First-principles data

When C24H12I4N2 (P-1) is calculated with r2SCAN+rVV10, the ΔHf is 0.21 eV atom⁻¹.